DFT results

trigonal MgCdZnTe3 in P3m1, No. 156, under biaxial strain of -0.5% in the (0001) plane | PBE | reciprocal of the direction-averaged inverse hole effective mass 0.231 m_0 | total energy per atom referenced to zero strain 0.357 meV atom⁻¹ | ⟨σ∥⟩ (tension positive) -0.347 GPa
rhombohedral Sn4S5Se3 in R3m, No. 160 | PBEsol (remark: doubtful) | reciprocal of the direction-averaged inverse hole effective mass 1.885 m_0
cubic LaSnAlTiO6 in F-43m, No. 216 | PBEsol (remark: doubtful) | reciprocal of the direction-averaged inverse hole effective mass 0.844 m_0
MgNiO2 in R-3m, -1.2% biaxial strain in the (0001) plane | PW91 (remark: doubtful) | reciprocal of the direction-averaged inverse hole effective mass 5.629 m_0
alpha-MoO3 in Pnma, +5.4% shear strain between [010] and [100] | LDA | reciprocal of the direction-averaged inverse hole effective mass 1.596 m_0 | total energy per atom referenced to zero strain 4.821 meV atom⁻¹ | shear stress component 2.416 GPa
cubic SrCaSn2O6 in Fm-3m, No. 225 | PBE (remark: doubtful) | reciprocal of the direction-averaged inverse hole effective mass 1.024 m_0
rutile SnO2 in P42/mnm, +1.5% biaxial strain in the (110) plane | LDA | reciprocal of the direction-averaged inverse hole effective mass 1.409 m_0 | total energy per atom referenced to zero strain 8.562 meV atom⁻¹ | ⟨σ∥⟩ (tension positive) 7.260 GPa
orthorhombic PbHg4S5 in Imm2, No. 44, under biaxial strain of +1% in the (100) plane | PBE | reciprocal of the direction-averaged inverse hole effective mass 1.600 m_0 | total energy per atom referenced to zero strain 1.167 meV atom⁻¹ | ⟨σ∥⟩ (tension positive) 0.656 GPa
trigonal Sn2S3Se in P3m1, No. 156, under biaxial strain of +0.5% in the (0001) plane | PBE+D3(BJ) | reciprocal of the direction-averaged inverse hole effective mass 0.661 m_0 | total energy per atom referenced to zero strain 0.439 meV atom⁻¹ | ⟨σ∥⟩ (tension positive) 0.705 GPa
trigonal Li2BiGaO4 in P-3m1, No. 164 | LDA (remark: doubtful) | reciprocal of the direction-averaged inverse hole effective mass 2.078 m_0
orthorhombic Ta2O5 in Cmmm, No. 65, +0.75% [010] uniaxial strain | PBEsol | reciprocal of the direction-averaged inverse hole effective mass 2.151 m_0 | total energy per atom referenced to zero strain 0.597 meV atom⁻¹ | uniaxial normal stress (compression negative) 2.010 GPa
orthorhombic Cd2SeSO8 in Amm2, No. 38, under biaxial strain of +0.8% in the (001) plane | PBE | reciprocal of the direction-averaged inverse hole effective mass 1.820 m_0 | total energy per atom referenced to zero strain 0.484 meV atom⁻¹ | ⟨σ∥⟩ (tension positive) 0.885 GPa
M'-YTaO4 in P2/c, No. 13, under biaxial strain of -1.2% in the (001) plane | PBEsol | reciprocal of the direction-averaged inverse hole effective mass 1.820 m_0 | total energy per atom referenced to zero strain 3.440 meV atom⁻¹ | ⟨σ∥⟩ (tension positive) -3.560 GPa
trigonal PbCdS2 in P3m1, No. 156, constrained to the PbCdSe2 lattice | rSCAN (remark: doubtful) | reciprocal of the direction-averaged inverse hole effective mass 0.907 m_0
trigonal MgCdHgS3 in P3m1, No. 156 | LDA | reciprocal of the direction-averaged inverse hole effective mass 0.263 m_0 | VRH shear modulus G 15.95 GPa | E_Hill 44.26 GPa | C11 94.37 GPa | C12 56.73 GPa
rhombohedral InGa2AlO6 in R3, No. 146, -3% [1-100] uniaxial strain | PBEsol (remark: doubtful) | reciprocal of the direction-averaged inverse hole effective mass 1.364 m_0
trigonal Sn3GeO8 in P3m1, No. 156 | PBE | reciprocal of the direction-averaged inverse hole effective mass 3.295 m_0
double perovskite Cs2KInF6 | LDA (remark: doubtful: the k-points may have missed a band edge, or a crossing of bands) | reciprocal of the direction-averaged inverse hole effective mass 1.983 m_0
orthorhombic HgZn3S2Se2 in Pmm2, No. 25 | r²SCAN+D3(BJ) | reciprocal of the direction-averaged inverse hole effective mass 0.294 m_0
rhombohedral Mg2Zn2SeTe3 in R3m, No. 160 | PBE | reciprocal of the direction-averaged inverse hole effective mass 0.277 m_0
cubic NaSbF6 in Fm-3m, No. 225 | LDA (remark: doubtful) | reciprocal of the direction-averaged inverse hole effective mass 4.275 m_0
orthorhombic HfMoTiO6 in Imm2, No. 44 | PBE (remark: doubtful) | reciprocal of the direction-averaged inverse hole effective mass 1.731 m_0 | largest on-site spin moment 1.158 μ_B
HAlO2 in Pa-3, +1.6% uniaxial strain along [001] | SCAN | reciprocal of the direction-averaged inverse hole effective mass 1.131 m_0 | total energy per atom referenced to zero strain 2.006 meV atom⁻¹ | uniaxial normal stress (compression negative) 6.691 GPa
cubic SrTiO3 in Pm-3m | PBEsol (remark: doubtful) | reciprocal of the direction-averaged inverse hole effective mass 1.112 m_0
InAlN2 in P-6m2, at 8 GPa | r2SCAN | reciprocal of the direction-averaged inverse hole effective mass 0.599 m_0
vacancy-ordered double perovskite Cs2SnCl6 in Fm-3m, No. 225 | r²SCAN+D3(BJ) (remark: doubtful) | reciprocal of the direction-averaged inverse hole effective mass 1.714 m_0
rhombohedral KO3Br in R3m, No. 160, shear strain of +3% between the [0001] and [11-20] directions | rVV10 | reciprocal of the direction-averaged inverse hole effective mass 1.394 m_0
trigonal CdMg3S3Se in P3m1, No. 156 | PBEsol | reciprocal of the direction-averaged inverse hole effective mass 0.576 m_0 | VRH shear modulus G 17.00 GPa | E_Hill 46.34 GPa | C11 80.88 GPa | C12 48.43 GPa
alpha-Si3N4 in P31c, No. 159, under biaxial strain of +0.5% in the (0001) plane | GFN1-xTB (tight binding) | reciprocal of the direction-averaged inverse hole effective mass 2.394 m_0
monoclinic InAl7N8 in Cm, No. 8 | PBEsol+D3 | reciprocal of the direction-averaged inverse hole effective mass 0.944 m_0
33R-SiC | LDA | reciprocal of the direction-averaged inverse hole effective mass 0.706 m_0 [expt.: SiC (phase not stated): hole mass 1 m_e (mean value)]
trigonal MgCdZnS3 in P3m1, No. 156, under biaxial strain of +1.2% in the (0001) plane | PBE | reciprocal of the direction-averaged inverse hole effective mass 0.512 m_0 | total energy per atom referenced to zero strain 1.927 meV atom⁻¹ | ⟨σ∥⟩ (tension positive) 1.242 GPa